Computed values

With DFT-HSE06, we obtain for an In dopant on a Ge site (3-fold site) in ZrGe₂N₄ (space group #160) (on 1 of 8 sublattice sites) (remark: doubtful: it includes the strain energy of another functional's geometry) a substitution energy of 1.75 eV.
With rVV10, we obtain for Na substituting for Hf in HfTe5 (space group Cmcm) (1 in 6) a substitution energy of 2.15 eV.